Simulation summary

formula  symmetry  system  theory  remark  result
NH<sub>2</sub>⁻ formation from NiBr(NH<sub>2</sub>) by gas-phase DEA with loss of neutral NiBr  -  -  r²SCAN-D4//ωB97X-D3(BJ)  not checked against measurements  E<sub>th</sub> (thermochemical, 0 K) 2.83 eV
P42/nmc-phase HfO<sub>2</sub> whose cation sites are 3.12% Ba and whose O sites are 1.56% vacant, the vacancies compensating the dopant  -  epitaxially strained to the (001) plane of the polar phase at -1% biaxial strain, in its own lowest-energy orientation, single Hf<sub>31</sub>BaO<sub>63</sub> SQS  HSE06 on r²SCAN+rVV10 geometries  the same calculation in r2SCAN+rVV10 missed its lab check; the tetragonal cell is distorted, and is tetragonal only on average  film energy relative to the polar orthorhombic phase (Pca2_1) film 61.5 meV per formula unit
pair of neutral Sn and Tl atoms in vacuum  -  lowest-energy spin-unrestricted solution found  scalar-relativistic Hartree-Fock  unlike r2SCAN's  difference between the numbers of majority- and minority-spin electrons at 0.6 Å 3; difference between the numbers of majority- and minority-spin electrons at 2 Å 3
Σ3 (22-1)/(001)[1-10] ATGB in fcc Al  -  -  DFT (r2SCAN)  -  largest interstitial void radius, measured to the nearest nucleus 2.12 Å
amorphous In-Ga-Zn oxide (In:Ga:Zn = 2:1:1)  -  Ga atom (with a share of the trapped electrons; neighbours O at 1.86 and 1.90 Å; H at 1.99 Å; nearest metal Ga at 2.48 Å; 1.99 Å from the defect) at an O vacancy holding one H (charge -1; as H on metal; the missing O was bonded to 1 In, 1 Ga and 1 Zn; nearest metals Zn at 1.9 Å, In at 2.2 Å, Ga at 2.4 Å, Ga at 3.0 Å and Ga at 3.4 Å)  HSE06 ΔSCF on r²SCAN geometries  not checked against measurements; a learned potential made the glass; metals trap two of the electrons, and in HSE06 such forms are almost never as stable as charge +1; includes a lasting rearrangement of the glass; without the cell's charged background, about 0.2 eV higher per unit of positive charge  XPS chemical shift ΔE<sub>b</sub> of the Ga 2p level relative to its mean in the defect-free film 0.03 eV
amorphous In-Ga-Zn-O (In:Ga:Zn = 3:2:1)  -  In atom (bonded to 5 O; to 6 O without the defect; 3.15 Å from the defect) at an O vacancy holding two H (charge +2; as one H on metal and a hydroxyl; the missing O was bonded to 2 In, 1 Ga and 1 Zn; nearest metals Ga at 1.9 Å, Zn at 2.4 Å, In at 2.7 Å, In at 3.0 Å and In at 3.7 Å)  DFT (r2SCAN)  such values missed their lab check, which had only other elements; a learned potential made the glass  ¹¹⁵In quadrupole coupling C_Q (eQV_zz/h) 230 MHz; EFG asymmetry parameter η 0.43
diamond cubic Si  -  complex formed by C on a lattice site and Zn on a lattice site, charge -1, spin 1/2, about Cs symmetry, nucleus: Si with 4 Si at 2.35 to 2.36 Å, 3.88 Å from the atom with the most spin, mean of 2 alike  DD-PBE0 on HSE06 geometries  -  spin density integrated over the atom's Voronoi cell 0.018 electrons
RuAl  Pm-3m  under a constant hydrostatic tension of 2 GPa, in tension along [111], other stresses relaxed, stress and strain counted from the hydrostatic state  DFT (r2SCAN)  run without spin, though a magnetic state lies lower at the highest stress  Ru-Al bond length (most elongated bond of this type) under a tensile strain of 0% 2.589 Å; Ru-Al bond length (most elongated bond of this type) under a tensile strain of 1% 2.615 Å; Ru-Al bond length (most elongated bond of this type) under a tensile strain of 2.5% 2.654 Å; Ru-Al bond length (most elongated bond of this type) under a tensile strain of 5% 2.719 Å; Ru-Al bond length (most elongated bond of this type) under a tensile strain of 7.5% 2.784 Å; Ru-Al bond length (most elongated bond of this type) under a tensile strain of 10% 2.848 Å